Task: estimate the r2SCAN+rVV10 result for Au substituting for Mn in hexagonal MnCoGe [P63/mmc] (1 in 12).
Answer: electronic DOS in a window of about ±0.4 eV centered on the Fermi energy 0.494 states/eV per atom, spin polarisation near the Fermi level -15.18 %, cell spin magnetic moment 48.19 μ_B and highest spin moment of any atom 3.671 μ_B